Q: What does PBEsol give for CdSnGeZnO4 [Pm] (+1.5% shear strain between [010] and [001])?
A: The strain energy is 0.265 meV/atom and the shearing stress is 0.401 GPa.

Task: estimate the WC result for zinc-blende CdS [F-43m].
Answer: theoretical E_gap 0.92 eV
Measurements on it find a band gap of 2.42 eV (sphalerite, 298 K).